Crystal  Space group  System  Functional  E_vac − EF [eV]
Cu₂SrGeSi (103)  I4mm  terminated by Cu over Ge  r2SCAN  3.60
ordered Hf₁.₅Zr₀.₅Ga (010)  Fmm2  terminated by HfZr over Hf  r2SCAN  3.38
yttrium chromium germanide YCr₆Ge₆  Amm2  (100) slab, terminated by 2 Ge over Ge  r2SCAN  5.00
nickel phosphide NiP  Cmc2₁  (100) slab, terminated by NiP over Ni  r2SCAN  5.18
scandium rhodium gallium boride Sc₂Rh₅GaB₂  P4/mbm  (210) slab, terminated by Rh₂B₂ over Rh  r2SCAN  4.76
protactinium antimonide Pa₃Sb₄  I4̄3d  (211) slab, terminated by Sb over Pa  r²SCAN+rVV10  4.18
Sc₃SeS₂ (011)  Immm  terminated by Sc over S, Sc and S  r2SCAN  3.07
La₉Ru₄In₅ intermetallic  I4/mmm  (101) slab, terminated by La over In  r2SCAN  2.53
zirconium nitride Zr₆N  P3̄1m  (0001) slab, terminated by 3 Zr over N  r2SCAN  4.27
zirconium lead selenide Zr₅Pb₃Se  P6₃/mcm  (101̄0) slab, terminated by Pb over Zr  r2SCAN  4.32
Fe₂Pd₃Au intermetallic  P4/mmm  (001) slab, terminated by Pd over Fe  r2SCAN  4.65
manganese chromium sulfide Mn₃CrS₆  R3̄  (101̄0) slab, terminated by Mn₃CrS₆ over Mn₃CrS₆  r2SCAN  5.31
ZrPd₂Pt₅ intermetallic  I4/mmm  (101) slab, terminated by a half layer of Pt over Pt and Pt  r2SCAN  5.25
ScTi2  Cmcm  (100) surface, ending in Sc over Ti  r2SCAN  2.95
TbCo4B  P6/mmm  (10-10) surface, ending in Tb2Co2 over CoB  r2SCAN  3.62
MnP-type RhSb (011)  -  terminated by Sb over Rh  r2SCAN  4.66